DFT results

Crystal & Symmetry & System & Functional & Calculated VBM–CBM gap [eV] \\
\hline
Cu$_{10}$InSn intermetallic & C2/m & -0.8% biaxial strain in the (010) plane & HSE12s & 0.0 \\
CuLiAuPSe$_{4}$ & I$\bar{4}$ & +1% uniaxial strain along [001] & MGGAC & 1.3 \\